Computed values

crystal; space group; functional; result
monoclinic Y6Ag2N; #14; r2SCAN; "Bader volume averaged over Y sites 19.8 Å^3; Bader volume averaged over Ag sites 41.7 Å^3; Bader volume averaged over N sites 16.4 Å^3"
tetragonal CaLaRu2Sn2; #99; r2SCAN; formation energy per atom -0.5 eV atom⁻¹
cubic CaCo3Pd4O12; #204; r2SCAN+U; "Co 3d orbital occupancy per atom 7.1; barycentre of the filled part of the Co 3d band referenced to the Fermi energy -3.93 eV; Pd 4d orbital occupancy per atom 8.0; barycentre of the filled part of the Pd 4d band referenced to the Fermi energy -4.31 eV; O 2p orbital occupancy per atom 5.0; barycentre of the filled part of the O 2p band referenced to the Fermi energy -4.32 eV"
monoclinic Ca2Ir2Al; #15; r2SCAN; absorptive part ε2 of the interband dielectric function averaged from 800 to 2500 nm 24
tetragonal CaRu2GeAs; #107; r2SCAN; "reflectance (λ = 450 nm) 38 %; reflectance (λ = 550 nm) 44 %; reflectance (λ = 633 nm) 47 %; reflectance (λ = 650 nm) 46 %"
triclinic C17H13CoN2Se2; #2; r2SCAN+rVV10; "C 2p orbital occupancy per atom 2.7; normalized first moment of the occupied C 2p projected density of states about the VBM -5.76 eV; Se 4p orbital occupancy per atom 4.1; normalized first moment of the occupied Se 4p projected density of states about the VBM -2.93 eV"
triclinic C6H8N10O11; #2; r2SCAN+rVV10; formation energy per atom -0.2 eV atom⁻¹
AuScAs2O7; C2; r2SCAN; "As 4p orbital occupancy per atom 1.2; normalized first moment of the occupied As 4p projected density of states about the VBM -6.38 eV; O 2p orbital occupancy per atom 5.0; normalized first moment of the occupied O 2p projected density of states about the VBM -4.09 eV"
monoclinic KDy(C2O4)(SO4)·H2O; #14; r2SCAN+rVV10; a-axis hole effective mass 6.8 m_0
SrLaPdAg; Amm2; r2SCAN; "Ag-site Vzz 6.08 ×10²¹ V/m²; EFG asymmetry parameter η at the Ag site 0.25"
cubic Cs2LiGdI6; #225; r2SCAN+rVV10; formation energy per atom -1.7 eV atom⁻¹
orthorhombic Ta3Nb2B6; #65; r2SCAN; "real part of the dielectric function at 633 nm -1.1; dielectric loss factor ε″ at 633 nm wavelength 20"